Computed values

BCl3 adsorbed on Ru(0001), with a full layer of H in fcc hollows (coverage 0.99 per nm², intact) was studied in r²SCAN+rVV10, where its minimum non-bonding separation of adsorbate Cl from surface Ru equals 3.92 Å and its largest B-Cl bond length change upon adsorption equals 0.001 Å.